Calculations on Ca3Ce2N6U [C2/m] with r²SCAN yield a calculated band-gap energy (incl. SOC) of 0.00 eV. Calculations on Am2BIN2 [P2_1/m] with r²SCAN yield an electron occupation of the 2p subshell per nitrogen atom of 4.0, an occupied N 2p band center relative to the valence band maximum of -4.98 eV, an electron occupation of the 5p subshell per iodine atom of 5.1 and an occupied I 5p band center relative to the valence band maximum of -4.97 eV. With r²SCAN, we obtain for La3Sc2 [R-3m] an average net Bader charge per La atom of -0.03 e and an average net Bader charge per Sc atom of 0.04 e. Calculations on B4FeZr [Cmmm] with r²SCAN yield a B–B nearest-neighbor distance of 1.69 Å, a Fe–B nearest-neighbor distance of 2.17 Å and a Zr–B nearest-neighbor distance of 2.51 Å. With r²SCAN+rVV10, we obtain for Br6GeInSc [P312] a magnitude of C_Q(In) of 10.9 MHz, a highest-frequency In NQR line of 1.81 MHz, a zz component of the Ge electric-field-gradient tensor in its principal axis system of -0.041 ×10²¹ V/m², a (V_xx − V_yy)/V_zz at the Ge site of 0.00, a magnitude of C_Q(Ge) of 0.195 MHz and a highest-frequency Ge NQR line of 0.033 MHz. With r²SCAN+rVV10, we obtain for BaInSb [Cm] a m* of holes at 6° from the a-axis of 0.54 m0, an effective hole mass parallel to b of 0.90 m0 and a hole effective mass at 6° from the normal to the ab plane of 1.5 m0. Calculations on InIrRhZr [I-4m2] with r²SCAN yield a Rh–In nearest-neighbor distance of 2.82 Å, a Zr–Ir nearest-neighbor distance of 2.82 Å and a Zr–Rh nearest-neighbor distance of 2.82 Å. Calculations on Cr9Ta4 [R-3m] with r²SCAN yield a compression modulus of 221 GPa. Calculations on Ni4Sc3Sn2 [P-3m1] with r²SCAN yield a zz component of the Sn electric-field-gradient tensor in its principal axis system of -4.48 ×10²¹ V/m² and a (V_xx − V_yy)/V_zz at the Sn site of 0.00. With r²SCAN+rVV10, we obtain for YbGa2Se4 [Cccm] a Fermi-level DOS projected onto Yb 5d orbitals (per eV per Yb atom) of 0.002, a Fermi-level DOS projected onto Yb 4f orbitals (per eV per Yb atom) of 1.38, a Fermi-level DOS projected onto Ga 4s orbitals (per eV per Ga atom) of 0.002, a Fermi-level DOS projected onto Ga 4p orbitals (per eV per Ga atom) of 0.001 and a Fermi-level DOS projected onto Se 4p orbitals (per eV per Se atom) of 0.002. Calculations on Ni7P4Zr3 [C2/m] with r²SCAN yield a Re(ε) at 633 nm of 6.0 and an imaginary dielectric function ε_2(633 nm) of 21. Calculations on InSbZr [P4/nmm] with r²SCAN+rVV10 yield a Fermi-level density of states of 0.41 per eV per atom.